Computed values

| Formula | Space group | System | Theory | Biaxial modulus (at small strain) [GPa] |
|---|---|---|---|---|
| WC | P-6m2 | WC-type structure, in biaxial tension in (11-20), equal strains in the plane, free along its normal | r2SCAN meta-GGA | 925 |